Simulation summary

compound, symmetry, theory, result
Fe2TiGa, Fm-3m, r²SCAN, site moments (Fe) 2.56 μB; site moments (Ti) -0.93 μB
Mg2Ir3In, Cmmm, r²SCAN, resistivity times mean free path along worst axis 10.6 ×10⁻¹⁶ Ω m²
ScFeCo2Sb2, Pmn21, r²SCAN, volume 17.3 Å³ per atom
LaY2SnC, P4/mmm, r²SCAN, states at the Fermi level per eV per atom of its element (La 5d) 0.66; states at the Fermi level per eV per atom of its element (La 4f) 0.064; states at the Fermi level per eV per atom of its element (Y 4d) 0.67; states at the Fermi level per eV per atom of its element (Sn 5s) 0.012; states at the Fermi level per eV per atom of its element (Sn 5p) 0.062; states at the Fermi level per eV per atom of its element (C 2p) 0.075
PbGa2Br2Cl2, C2/m, r2SCAN+rVV10, theoretical least direct gap 2.39 eV; theoretical band gap with spin-orbit coupling 2.07 eV
CrNi9Ga2, P4/mmm, r²SCAN, plasma frequency 2.36 eV; rms Fermi velocity 1.64 ×10⁵ m/s; resistivity times mean free path 17.6 ×10⁻¹⁶ Ω m²; lowest plasma frequency 1.70 eV; highest plasma frequency 2.62 eV; resistivity times mean free path along best axis 14.2 ×10⁻¹⁶ Ω m²
C14H19BrO4, P2_1, r2SCAN+rVV10, volume 8.5 Å³ per atom
Pd3Pt2Zn2, C2/m, r²SCAN, field gradient Vzz (Zn) 2.00 ×10²¹ V/m²; field gradient's asymmetry (Zn) 0.00; quadrupole coupling size (Zn) 5.90 MHz; highest NQR line (Zn) 1.77 MHz